Simulation summary

At the ωB97M-V/C-PCM//B3LYP-D4 level, the aqueous cleavage of the Mo-O bond of MoO2(OH)-OMoO2OH (a cluster model of MoO3) by HF (2 further explicit waters, etchant at 1 mol/L, a path on which the metal first binds the new group) (remark: this method missed its lab check; the metal has fewer neighbors than in many solids, so may react far more easily than its film; the metal may hold too few waters; ωB97M-V's barriers on metals are below measured ones; forms with a further bridge, which can be much lower, were left out) shows an activation free energy at 25 °C (largest rise from the reactants or any earlier minimum) of 33.8 kJ/mol and a log10 of the Eyring rate constant per bond (s⁻¹) at 25 °C and 1 M etchant of 6.9.

According to ωB97M-V/SMD//B3LYP-D4, the splitting of the silicon model compound Si(SiH3)F2-SiH3 at the Si-Si bond by the OH⁻ anion in water (A-type (associative) path, +1 explicit H2O, 1 M etchant) (remark: this method missed its lab check; with so few waters the barrier may be far off) has an activation free energy at 25 °C (largest rise from the reactants or any earlier minimum) of 39.0 kJ/mol and a log10 of the Eyring rate constant per bond (s⁻¹) at 25 °C and 1 M etchant of 6.0.

At the ωB97M-V/SMD//B3LYP-D4 level, the aqueous cleavage of the B-O bond of B(OH)2-OSi(OH)3 (a cluster model of borosilicate glass) by water (4 further explicit waters, in pure water, associative path) (remark: this method missed its lab check) shows an activation free energy at 25 °C (largest rise from the reactants or any earlier minimum) of 55.9 kJ/mol and a log10 of the per-bond transition state theory rate in s⁻¹ at 25 °C in pure H2O of 3.0.

According to LC-ωPBE-D3(BJ)/SMD//B3LYP-D4, H3PO4-assisted aqueous Si–N bond hydrolysis at Si(NH2)2-NH in the cyclic silicon nitride cluster model Si(NH2)2NH(SiH2NH)3 (3 extra explicit H2O, [etchant] = 1 M, associative pathway) (remark: this method missed its lab check; probably overstates the barrier, as another protonated group would leave first; another path, with a much lower barrier, may be taken instead; ωB97M-V's Si-N barriers are far below those from measured etch rates) has an activation free energy at 25 °C (largest rise from the reactants or any earlier minimum) of 56.9 kJ/mol and a log10 of the Eyring rate constant per bond (s⁻¹) at 25 °C and 1 M etchant of 2.8.

At the r2SCAN-D4/SMD//B3LYP-D4 level, the reaction Si(OSiH3)(OH)2-OH + HF + H3PO4 (aq, Si-O cleavage, SiO2 cluster model) (associative mechanism, 3 additional explicit waters, preformed etchant complex at 1 mol/L) (remark: this method missed its lab check) shows an activation free energy at 25 °C (largest rise from the reactants or any earlier minimum) of 46.0 kJ/mol and a log10(k_Eyring/s⁻¹) per bond at 25 °C with 1 mol/L pre-associated etchant of 4.7.

According to ωB97M-V/C-PCM//B3LYP-D4, the aqueous cleavage of the Ge-H bond of GeH(SiH3)2-H (a cluster model of SiGe) by acid hydrolysis with H3O⁺ (3 further explicit waters, etchant at 1 mol/L, direct path with no adduct) (remark: this method missed its lab check; ωB97M-V's barriers for Ge and SiGe are far above those from measured etch rates) has an activation free energy at 25 °C (largest rise from the reactants or any earlier minimum) of 148.9 kJ/mol and a log10 of the Eyring rate constant per bond (s⁻¹) at 25 °C and 1 M etchant of -13.3.

At the ωB97M-V/SMD//B3LYP-D4 level, the aqueous cleavage of the B-O bond of B(OH)F-OSi(OH)3 (a cluster model of borosilicate glass) by HF with H3PO4 (3 further explicit waters, etchant at 1 mol/L, its parts already together, a second alternative to the lowest path found, associative path) (remark: this method missed its lab check) shows an activation free energy at 25 °C (largest rise from the reactants or any earlier minimum) of 49.4 kJ/mol.

At the LC-ωPBE-D3(BJ)/SMD//B3LYP-D4 level, the aqueous cleavage of the Si-O bond of SiF3-OSiH3 (a cluster model of SiO2) by H3PO4 (6 further explicit waters, etchant at 1 mol/L, associative path) (remark: this method missed its lab check) shows an activation free energy at 25 °C (largest rise from the reactants or any earlier minimum) of 46.9 kJ/mol and a log10 of the Eyring rate constant per bond (s⁻¹) at 25 °C and 1 M etchant of 4.6.

According to PBE0-D3(BJ)/SMD//B3LYP-D4, the aqueous CH3C(O)OOH oxidation of Si-C in Si(OSiH3)(OH)2-CH3, a cluster model for low-k organosilicate glass (3 more waters included explicitly, 1 mol dm⁻³ etchant, oxidation proceeds stepwise) (remark: this method missed its lab check; B3LYP-D4 and ωB97M-V disagree, so the saddle may be misplaced) has an activation free energy at 25 °C (largest rise from the reactants or any earlier minimum) of 138.2 kJ/mol and a log10 of the Eyring rate constant per bond (s⁻¹) at 25 °C and 1 M etchant of -11.4.

According to DLPNO-CCSD(T)/CBS//B3LYP-D4 plus ωB97M-V/SMD solvation, the aqueous cleavage of the In-P bond of In(OH)2(H2O)-PH2 (a cluster model of InP) by HF (2 further explicit waters, etchant at 1 mol/L, a path on which the metal first binds the new group) (remark: this method missed its lab check; the metal has fewer neighbors than in many solids, so may react far more easily than its film; the metal may hold too few waters; ωB97M-V's barriers on metals are below measured ones) has an overall free-energy barrier ΔG‡ (25 °C, largest climb from the reactants or any earlier minimum, even an off-pathway one) of 99.1 kJ/mol and a log10 of the Eyring rate constant per bond (s⁻¹) at 25 °C and 1 M etchant of -4.6.

According to LC-ωPBE-D3(BJ)/SMD//B3LYP-D4, aqueous-phase Si–Cl bond breaking induced by the HF2⁻ ion in Si(SiH3)3–Cl (model cluster for halogen-etched silicon) (3 extra explicit H2O, [etchant] = 1 M, associative pathway) (remark: this method missed its lab check) has an activation free energy at 25 °C (largest rise from the reactants or any earlier minimum) of 29.4 kJ/mol and a log10 of the Eyring rate constant per bond (s⁻¹) at 25 °C and 1 M etchant of 7.6.

At the ωB97M-V/SMD//B3LYP-D4 level, the aqueous cleavage of the Si-Ge bond of Si(OH)-Ge at a corner of a ten-atom cage cut from silicon and capped with H, as on a (111) face, with Si elsewhere (a cluster model of SiGe) by OH⁻ (3 additional explicit water molecules, 1 M etchant, associative pathway, not the lowest path found) (remark: this method missed its lab check; ωB97M-V's barriers for Ge and SiGe are far above those from measured etch rates) shows an activation free energy at 25 °C (largest rise from the reactants or any earlier minimum) of 59.6 kJ/mol.